Computed values

amorphous Al2O3 with 7.2 OH per nm², surface O atom (bonded to H, and to S of the adsorbate; accepting an H bond from O, donating an H bond to O; 0.1 Å below the adsorbate-free surface's top heavy atom) beside reacted atomic S (turned into HOS (with OH from the slab, on Al)), coverage 0.90 per nm² / PBEsol ΔSCF on r²SCAN+rVV10 geometries (remark: its lab check passed, but had no case like this; one small patch, and a learned potential made the glass; the surface is metastable, as it has a lower form; other products may be lower) / O 1s core-level binding energy (CLBE, from the surface's pre-adsorption vacuum level, aligned to one measured peak) 537.71 eV / O 1s CLS relative to the substrate component 1.66 eV
α-quartz SiO2(0001) with a geminal silanol density of 9.7 nm⁻², surface O atom (bonded to Si, and to Sn of the adsorbate; accepting an H bond from O; 0.1 Å above the adsorbate-free surface's top heavy atom) beside reacted Sn(NMe2)4 (turned into C8H26N4Sn (with H2 from the slab, on O)), at a coverage of 0.70/nm² / HSE06 ΔSCF on r²SCAN+rVV10 geometries (remark: its lab check passed, but had no case like this; other products may be lower) / O 1s core-level binding energy (CLBE, from the surface's pre-adsorption vacuum level, aligned to one measured peak) 537.24 eV / O 1s CLS relative to the substrate component -0.74 eV
fluorinated monoclinic HfO2(001), with 7.6 bridging F per nm², surface O atom (bonded to 2 Hf; 0.2 Å below the surface's top heavy atom; one of 4 alike) / PBEsol ΔSCF on r²SCAN+rVV10 geometries (remark: its lab check passed, but had no case like this; one of several forms of this termination; the surface is metastable, as it has a lower form) / O 1s BE (vs. E_vac, one-point calibration to experiment) 535.79 eV / O 1s CLS relative to the substrate component -0.72 eV